Calculated properties

SrGe2I6, neutral I vacancy (V(I)) (next to 3 Ge) in a sheet, 27-atom cell, from the pure elements / r²SCAN (remark: doubtful: it includes the strain energy of another functional's geometry) / formation energy E_f: 2.46 eV
tetragonal BaYCuNiO5 (space group P4mm), neutral Y vacancy (V(Y)), 36-atom cell, from the pure elements / N12 (remark: doubtful: it includes the strain energy of another functional's geometry) / formation energy E_f: 10.64 eV
orthorhombic B4N3P (space group Amm2), neutral antisite P on the B sublattice (P(B)) (next to 2 N), 64-atom cell, from the pure elements / MACE-MPA-0 (machine-learned potential) / formation energy E_f: 3.37 eV
Cr4NiGaS8 (space group F-43m), neutral Ni-on-Cr antisite, 28-atom cell, from the pure elements / GGA-PBEsol / formation energy E_f: 1.01 eV
tetragonal In9SnBi2 (space group P4/mmm), neutral antisite Sn on the In sublattice (Sn(In)) (site 3 of 4), 24-atom cell, from the pure elements / GGA-PBEsol / formation energy E_f: -0.01 eV
monoclinic AgCu7 (space group P2/m), neutral Ag vacancy (V(Ag)), 32-atom cell, Cu-rich / optPBE-vdW (remark: doubtful: it includes the strain energy of another functional's geometry) / formation energy E_f: 0.48 eV
Rb3TaS2Se2 (space group Fmm2), neutral Xe interstitial, 32-atom cell, from the pure elements / PET-OMat-S (machine-learned potential) / formation energy E_f: 2.00 eV
tetragonal RuCo2NiAl4 (space group P4/mmm), neutral Ru vacancy (V(Ru)), 32-atom cell, from the pure elements / PET-OMat-S (machine-learned potential) / formation energy E_f: 2.04 eV
hexagonal V2W3N5 (space group P-6m2), neutral antisite vanadium on the W sublattice (site 2 of 2), 40-atom cell, from the pure elements / r2SCAN+rVV10 (remark: doubtful: it includes the strain energy of another functional's geometry) / formation energy E_f: -2.78 eV
monoclinic Zn2SnAs3 (space group Cc), neutral Zn vacancy (V(Zn)) (site 1 of 2), 36-atom cell, from the pure elements / r²SCAN / formation energy E_f: 0.71 eV
Pt6AuCu5 (space group Immm), neutral Cu vacancy (site 2 of 3), 36-atom cell, from the pure elements / BEEF-vdW (remark: doubtful: it includes the strain energy of another functional's geometry) / formation energy E_f: 1.13 eV
tetragonal VFe2Pt9 (space group P4/mmm), neutral vanadium vacancy (Vac(V)), 48-atom cell, from the pure elements / SOGGA11 (remark: doubtful: it includes the strain energy of another functional's geometry) / formation energy E_f: 2.39 eV
trigonal Sn2Si9C (space group P3m1), neutral antisite Si on the Sn sublattice (Si(Sn)) (next to 3 C and 1 Si), 36-atom cell, from the pure elements / PET-MAD-S 1.6 (machine-learned potential) / formation energy E_f: 0.30 eV
In3AsSb2 (space group P3m1), neutral Sb vacancy (site 2 of 4), 36-atom cell, from the pure elements / PBEsol+D3 (remark: doubtful: it includes the strain energy of another functional's geometry) / formation energy E_f: 2.18 eV
orthorhombic Cd2HgZnS4 (space group Pmm2), neutral antisite Hg on the Zn sublattice (Hg(Zn)), 32-atom cell, from the pure elements / GGA-PBEsol / formation energy E_f: 1.23 eV
tetragonal SrMg2PtIn (space group I4mm), neutral antisite In on the Pt sublattice (In(Pt)), 25-atom cell, from the pure elements / r2SCAN+SOC (remark: doubtful: it includes the strain energy of another functional's geometry) / formation energy E_f: 1.26 eV